Calculated properties

[HSE06//r²SCAN+rVV10] surface-fluorinated rutile GeO2(110) with F in terminal (5.6 nm⁻²) and bridging (5.6 nm⁻²) sites, plus 2 F in place of each of 0.9 O atoms per nm², reaction O(surface) + 2 HF(g) → 2 F(surface) + H2O(g), surface area of 1.07 nm² per cell (remark: not checked against measurements; a rebuilt layer, which a real surface needn't reach; sensitive to the slab's thickness): cumulative average reaction energy up to this coverage, starting from zero = 0.17 eV
[CCSD(T)//ωB97X-D3(BJ)] gas-phase formation of Al(NH2)3 and CH4 from Al(CH3)(NH2)2 and NH3 by protonolysis: enthalpy change of the reaction at 298 K = -83.7 kJ/mol
[r²SCAN on r²SCAN+rVV10 geometries] α-cristobalite SiO2(101) with 4.9 Q³ silanols/nm², V atom (in ClHO2V; bonded to 2 O and Cl, and to O of the surface) of the adsorbed product of the step O-VOCl2* + H2O → O-VOCl(OH)* + HCl (earlier: VOCl3 binds at O-H and loses Cl as HCl), surface coverage 0.61 nm⁻² (remark: the product may have lower forms): ground-state partial charge on V from Bader analysis = 2.14 e
[r²SCAN ΔSCF on HSE06 geometries] amorphous Al2O3 film on a β-Ga2O3(-201) substrate, O atom (bonded to 2 Al at 1.85 to 1.93 Å and 2 Ga at 2.09 to 2.23 Å; 2.7 Å from the defect's centre; 1.2 Å into the amorphous Al2O3 from the interface) at interstitial H (charge +1; 0.1 Å into the amorphous Al2O3 from the interface) in a stack (remark: atoms' shifts narrowly missed their lab check; one small model of the interface; the glass has partly ordered; includes this model's interface dipole): O 1s binding-energy shift (ΔEB) with respect to the average line in the β-Ga2O3 without the defect = 0.98 eV
[PBEsol (partly with r²SCAN force constants) + T-matrix and Boltzmann transport] zinc oxide, zinc-site barium (BaZn), direction-averaged value for charge-neutral defects (remark: the same calculation in r2SCAN missed its lab check; may not be converged in the phonon mesh): kL (300 K, defect conc. 1e17 cm⁻³) = 46.2 W m-1 K-1, phonon thermal conductivity at 300 K and a defect density of 1 × 10¹⁸ cm⁻³ = 45.0 W m-1 K-1, lattice thermal conductivity κl (300 K, 1e19 defects/cm³) = 39.0 W m-1 K-1, κph (T = 300 K, N_def = 1 × 10²⁰ cm⁻³) = 25.0 W m-1 K-1, κL at 300 K with 1 × 10²¹ defects/cm³ = 9.53 W m-1 K-1
[r²SCAN-D4/SMD//B3LYP-D4] aqueous-phase Si–N bond cleavage by H2O, assisted by H3PO4, at the Si(NH2)2-NH linkage of the ring Si(NH2)2NH(SiH2NH) (cluster model of silicon nitride), associative pathway, 3 additional explicit waters, etchant concentration 1 mol/L (remark: this method missed its lab check): Gibbs free energy of the fourth intermediate (adduct) relative to the separated reactants at 25 °C = -86.1 kJ/mol, free-energy change for forming the sixth intermediate (adduct) from the separated reactants at 25 °C = -93.5 kJ/mol, ΔG(TS6, Si–N cleavage) vs. separated reactants at 25 °C = -90.3 kJ/mol
[LAK + Landauer transport] bcc W Σ3 (112)[1-10] coherent twin boundary with P at the boundary, substitutional solute on the W site, 1.36 atoms nm⁻² (remark: the same calculation in r2SCAN missed its lab check on pure metals' clean boundaries; the functionals differ widely on the added resistance; may not be converged): RA_doped − RA_clean = 0.27 fΩ m², resistance-area product = 1.38 fΩ m², mean reflection coefficient for electrons = 50.2 %, Landauer conductance per unit area = 0.3643 ×10¹⁵ S/m²
[optB88-vdW on rev-vdW-DF2 geometries] bare Al(111) surface, ordered monolayer of the thiol C12H26S (R-SH → RS* + ½ H2, R = dodecyl) (remark: not checked against measurements; a thicker slab binds a little more weakly; a small difference, which magnifies errors): reaction energy ΔEr per molecule inserted into the monolayer (from 3.63 to 4.15 molecules/nm², negative if downhill) = -2.7 eV, reaction energy ΔEr per molecule inserted into the monolayer (from 4.15 to 4.84 molecules/nm², negative if downhill) = -2.1 eV